Computed values

A surface O atom (bonded to 2 Hf, and to Hf of the adsorbate; 0.1 Å below the adsorbate-free surface's top heavy atom) beside the adsorbed product of the step O-H* + (O)2HfCl2* → (O)3HfCl* + HCl (earlier: HfCl4 binds at O-H and loses Cl as HCl, then the grafted group loses Cl as HCl to another O-H) on hydroxyl-covered monoclinic HfO2(001) with a bridging OH density of 7.6 × 10¹⁴ cm⁻² (adsorbed at an areal density of 0.95/nm²) was studied in HSE06 ΔSCF on r²SCAN+rVV10 geometries (remark: its lab check passed, but had no case like this; the product may have lower forms), where its O 1s BE (vs. E_vac of the adsorbate-free surface, one-point calibration to experiment) equals 534.95 eV and its O 1s binding energy shift relative to the substrate peak equals -0.36 eV.
the second intermediate in the aqueous oxidation of the Ge-Si bond of Ge(OH)2F-SiH3 (a cluster model of SiGe) by peracetic acid (3 further explicit waters, etchant at 1 mol/L, multistep oxidation; at this point: with the bond whole) was studied in ωB97M-V/SMD//B3LYP-D4, where its Ge-Si WBO (bond to leaving group) equals 0.74, its IAO-derived charge of the germanium center equals 1.27 e and its IAO charge on the leaving Si equals 0.62 e.
Within HSE06 ΔSCF, an O atom (bonded to 3 Zr at 1.98 to 2.24 Å; 0.8 Å from the defect's centre; 1.5 Å into the amorphous ZrO2 from the interface) at an O vacancy (charge +2; 1.9 Å into the amorphous ZrO2 from the interface) in a stack of amorphous ZrO2 on amorphous Al2O3 (remark: atoms' shifts narrowly missed their lab check; one small model of the interface; includes a wider rearrangement of the stack; atoms move off their sites; the defect has rebonded away from its first site) is found to have a defect-induced shift in the O 1s binding energy of the same atom of 0.80 eV.
Within DFT (r2SCAN), an O atom (bonded to 1 In and 2 Zn; 2.97 Å from the defect) at an O vacancy holding two H (charge +2; as one H on metal and a hydroxyl; the missing O was bonded to 2 Ga and 1 Zn; nearest metals Ga at 1.8 Å, Ga at 1.9 Å, Zn at 2.6 Å, Zn at 3.2 Å and Ga at 3.4 Å) in amorphous In-Ga-Zn oxide (In:Ga:Zn = 1:3:6) (remark: not checked against measurements; a learned potential made the glass; without the cell's charged background, about 0.2 eV higher per unit of positive charge; with the core hole its sign may differ) is found to have an initial-state O 1s binding energy relative to the average for oxygen in the defect-free film of -0.42 eV and a ΔEB(O 1s, initial state) with respect to the same site in the defect-free cell of 0.13 eV.
Interstitial zinc in Ta [#229] was studied in DFT (r2SCAN), where its q_Bader(Zn) equals -0.98 e, its local magnetic moment on Zn equals 0 Bohr magnetons, its relaxation volume equals 20.8 Å3 and its minimum Zn-Ta distance equals 2.33 Å.
Within RPBE//rev-vdW-DF2, the reaction chd* → cyclo[CH2CHCHCHCHCH]* + H* on Mo(110) precovered with 2.3 acac per nm² (1.75 nm² cell, acac: acetylacetonate, chd: 1,3-cyclohexadiene) (remark: the layer has a lower arrangement that the search missed; the reactant is unbound in this method, so this means little) is found to have an activation energy (Ea) relative to the adsorbed reactant state of 0.38 eV.
A Ga atom (bonded to 4 O at 1.82 to 1.91 Å) in amorphous In-Ga-Zn oxide (In:Ga:Zn = 3:2:1) (defect-free, quenched sample 5) was studied in HSE06 on r²SCAN geometries (remark: such values missed their lab check; a learned potential made the glass), where its ⁷¹Ga NMR quadrupolar coupling parameter C_Q equals -18.2 MHz.
Within DFT (r2SCAN), a cobalt-on-boron substitution in Al7BN8 [#8] (chemically ordered alloy) is found to have a shortest Co–N bond length, q = 0 of 1.95 Å, a Co off-site displacement, q = 0 of 0.08 Å, a shortest Co–N bond length, q = -1 of 2.02 Å, a Co off-site displacement, q = -1 of 0.07 Å, a shortest Co–N bond length, q = -2 of 2.09 Å and a Co off-site displacement, q = -2 of 0.16 Å.